orthorhombic Ni2Co4Hf3Si6 [F222, no. 22], +1% (001) biaxial strain | SevenNet-0 (machine-learned potential) | elastic strain energy: 2.137 meV per atom | half-trace of the in-plane stress tensor (compression negative): 2.539 GPa
tetragonal PbSrBr4 [P4/nmm, no. 129], pressure: 8 GPa | r2SCAN+D3(BJ) | ΔV/V_0: -20.23 %